- GaIn₃NSb₃ (space group Pm): r²SCAN average N-site bond length (4 nearest neighbors) 2.231 angstrom
- Al₅InN₅Sb (space group Cm): r²SCAN average N-site bond length (4 nearest neighbors) 2.001 angstrom